Calculated properties

At the transition-state theory on HSE06-D3(BJ)//r2SCAN+rVV10 level, MoO2Cl2 adsorbed on a full inhibitor layer of acetylacetone (enol) (bound by Hacac → C5H7O2* + H*; 0.7 per nm²) on amorphous SiO2 with 4.1 OH per nm² (1.45 nm² cell) (remark: not checked against measurements; one patch of a glass that a learned potential made; the slab has a lower form; with estimated vibrations) shows an activation energy for molecular desorption from the Arrhenius equation at 400 °C of 0.93 eV, a log10 of the rate coefficient for molecular desorption in s⁻¹ at 250 °C of 7.4, a log10 of the rate coefficient for molecular desorption in s⁻¹ at 400 °C of 9.5 and a log10 of the rate coefficient for molecular desorption in s⁻¹ at 550 °C of 10.7.